Computed values

β-Si3N4(0001) with 6.0 OH and 6.0 NH per nm², etch step (*N)2(*NH)SiF + HCl(g) → (*N)(*NH)SiClF + *NH (HCl breaking the Si-N back bond (to *N)), 1.50 nm² cell by rev-vdW-DF2//r²SCAN+rVV10 (remark: r2SCAN+rVV10 missed its lab check on barriers; the surface is metastable, as it has a lower form) => forward barrier from the adsorbed state 1.61 eV, energy barrier for the reverse reaction 0.17 eV
amorphous phase of Zn<sub>2</sub>SiO<sub>4</sub>, reaction Zn-O + H2 → Zn-H + H-O of one molecule with one Zn-O bond, reaction at one typical 1.87 Å bond, where the attacked Zn has 4 O ligands and the departing O binds 1 Si and 2 Zn at 111° and 127° to that bond by r²SCAN on r²SCAN+rVV10 geometries (remark: not checked against measurements; a learned potential made the glass; the search is unsure in glasses with a metal) => energy of the pre-reaction complex relative to the gas-phase molecule and the bare glass 0.02 eV
aqueous Si-O scission with OH⁻ as the etching species (Si(OH)<sub>2</sub>F-OSiH<sub>3</sub> cluster for SiO<sub>2</sub>), 6 added explicit waters, c(etchant) = 1 mol/L, along the associative path by LC-ωPBE-D3(BJ)/SMD//B3LYP-D4 (remark: this method missed its lab check) => effective activation Gibbs energy at 25 °C (maximum rise above the lowest preceding minimum, reactants included) 57.4 kJ/mol, lg(k/s⁻¹) per bond from Eyring theory at 25 °C and c(etchant) = 1 mol/L 2.7
rhombohedral ZnInGaO<sub>4</sub> (space group R3m), W replacing In, ordered model, q = +2, 1 unpaired electron(s), no phonon–free-carrier scattering, 1×10²⁰ cm⁻³ defects, direction-averaged by HSE06 (partly with r²SCAN force constants) + T-matrix and Boltzmann transport (remark: the same calculation in r2SCAN missed its lab check on dopants that give free carriers; the defect's scattering is probably a little low; leaves out scattering by the defect's spin or reorientation; the change in the bonds probably reaches beyond the atoms calculated; the real, disordered material conducts heat much less well) => LTC at 300 K with the defect modelled solely by changes in interatomic force constants 19.8 W/m-K